First-principles data

At the PBEsol+D3(BJ) level, Al3B5N8 (Amm2, no. 38) (at 4 GPa) (remark: doubtful) shows a hole mass (harmonic mean over directions) of 1.001 m_e. According to r2SCAN, Li2ZrSeO6 (R3, no. 146) (remark: doubtful) has a hole mass (harmonic mean over directions) of 2.853 m_e. At the LDA level, AlTaO4 (C2/m, no. 12) shows a calculated band gap of 4.04 eV. According to LDA, ZrSnSe4 (P2/m, no. 10) has a density of states within about 0.2 eV of the Fermi level of 0.263 states/eV per atom.